DFT results

compound	space group	method	result	lab value
Cs5Np2F12	P-1	r2SCAN+U	site moments (Np) 3.04 μB	-
monoclinic Cs₂Rb₃OsO₆	C2/m, No. 12	r2SCAN	site moments (Os) 0.41 μB	-
TlCa2PuCl8	P2/m	r2SCAN+U	site moments (Pu) 4.72 μB	-
orthorhombic Ti₅NbMn₆	Immm, No. 71	r2SCAN	site moments (Nb) -0.62 μB	-
rhombohedral LiPuSe₂	R3̄m, No. 166	r2SCAN	site moments (Pu) 4.82 μB; site moments (Se) -0.07 μB	-
cubic ordered Zr₀.₅Ti₀.₅Fe₂	F4̄3m, No. 216	r2SCAN	site moments (Zr) -0.62 μB; site moments (Ti) -1.23 μB; site moments (Fe) 2.51 μB	-
tetragonal Sc₅CoIn₄	P4/mmm, No. 123	r2SCAN	site moments (Co) -1.58 μB	-
monoclinic Ba₂CaCuMn₂F₁₄	C2/c, No. 15	r2SCAN+U	site moments (Cu) -0.79 μB; site moments (Mn) 3.25 μB	-
Fe4RhPt	F-43m	r2SCAN	site moments (Fe) 2.90 μB; site moments (Rh) 0.76 μB; site moments (Pt) 0.38 μB	-
monoclinic Cu₅PuBr₁₂	C2/m, No. 12	r2SCAN+U+rVV10	site moments (Pu) 4.22 μB	-
YbPdSb	F-43m	r2SCAN	site moments (Yb) 0.46 μB	ordered moment = 1.3 μB (for Yb, ordered state below about 1 K)
BaSr6Ca2	C2/m	r2SCAN	site moments (Ba) 0.04 μB	-